Calculated properties

HSE gives AuSbI2Br2 (space group C2) a calculated energy gap of 2.4 eV.
HSE06+D3 gives NbO2Br (space group P21/m) a calculated energy gap of 2.8 eV.
an optimally tuned hybrid with spin-orbit coupling gives ordered LiSb0.5As0.5 (space group P2_12_12_1) a calculated energy gap of 1.0 eV.
HSE gives SnCaBa (space group Pnma) a calculated energy gap of 0.6 eV.